According to r2SCAN, BaGeHIn in P3m1, No. 156 has a volume of 24 Å³ per atom. According to PBE, Bi₂HgK₄ in R3̄m, No. 166 has a volume of 48 Å³ per atom. At the r2SCAN+rVV10 level, Al₂AsO₆Rb in P3̄1m, No. 162 shows a magnetic moment of 0.0 μB per atom. According to r2SCAN, Al₄C₄Zr in R3̄m, No. 166 has a density of 3.85 g/cm³, an energy above competing phases of 33 meV/atom and a cohesive energy of 5.99 eV/atom. At the r2SCAN+U level, F₉K₂Ni₂ in P3̄m1, No. 164 shows a theoretical least direct gap of 0.26 eV. At the r2SCAN+U level, AgNiF3 in C2/m (remark: the magnetic order is undecided) shows a largest atomic moment of 1.72 μB, a magnetisation of 0.36 T and a lead of parallel spins over the best other order of 0.0 meV per magnetic atom. At the r2SCAN level, Cd₂Na₁₄O₉ in P3̄, No. 147 shows a magnetic moment of 0.0 μB per atom. At the r2SCAN+rVV10 level, Al₂PbS₄ in I422, No. 97 shows a density of 4.04 g/cm³, an energy above competing phases of 31 meV/atom and a cohesive energy of 4.37 eV/atom. In the lab, Al2PbS4 (tetragonal) shows a density of 4.17 g/cm³ (directly measured, not X-ray). At the r2SCAN level, Cu₂Na₃O₆Os in C2/m, No. 12 shows a density of 6.08 g/cm³ and a cohesive energy of 4.32 eV/atom. According to PBE, K2LiScH6 in Fm-3m has a density of 1.59 g/cm³, an energy above competing phases of 81 meV/atom and a cohesive energy of 2.40 eV/atom. At the r2SCAN+rVV10 level, H₃O₃Pu in P6₃, No. 173 shows a formation energy of -2.0 eV per atom. According to r2SCAN+rVV10, KO₆RuSrTi in F4̄3m, No. 216 has a formation energy of -2.5 eV per atom. According to r2SCAN, Ge₇Sc₁₆Si₆ in P2/m, No. 10 (remark: the magnetic order is undecided) has a largest atomic moment of 0.26 μB, a magnetisation of 0.08 T and a size of the spin polarisation at Fermi level of 1 %. According to HSE06, CsO₄PbSc in P2₁/m, No. 11 has a theoretical band gap of 3.0 eV. According to r2SCAN, As₂BaOTi₂ in P4/mmm, No. 123 has a density of 5.47 g/cm³, an energy above competing phases of -33 meV/atom, a cohesive energy of 5.15 eV/atom and a states at Fermi level of 0.24 per eV per atom. At the r2SCAN+rVV10 level, BaGa₄Te₅ in C2/m, No. 12 shows a density of 4.97 g/cm³, an energy above competing phases of 55 meV/atom and a cohesive energy of 3.39 eV/atom. According to HSE06, ordered Ga₀.₈Al₀.₂As in I4̄m2, No. 119 has a theoretical least direct gap of 1.59 eV. In the lab, Ga0.8Al0.2As (alloy, F-43m) shows a band gap of 1.76 eV (film, low temperature, -400 mV bias, photocurrent onset). According to r2SCAN, Zn2InAlO5 in P63mc has a shear modulus of 62 GPa and a Young's modulus of 166 GPa. At the r2SCAN level, ordered Ba₀.₅Sr₀.₅SiO₃ in P2₁, No. 4 shows a volume of 15 Å³ per atom. According to r2SCAN+rVV10, BiP₂S₆Tl in P2₁, No. 4 has an energy to give off solid S of 0.58 eV per S atom and a mass that the first step gives off as S of 8.4 %. According to HSE06, ordered CdSe₀.₅S₀.₅ in P3m1, No. 156 has a formation energy of -0.8 eV per atom. According to r2SCAN+rVV10, ordered Rb₂SiSe₁.₅S₁.₅ in Cm, No. 8 has a formation energy of -1.2 eV per atom. According to r2SCAN0, AcP3O9 in C2221 has a formation energy of -2.8 eV per atom. At the r2SCAN level, Ca₂CrMnO₆ in P2₁/c, No. 14 shows a largest atomic moment of 2.36 μB, a magnetisation of 0.11 T and a lead of parallel spins over the best other order of -54.1 meV per magnetic atom.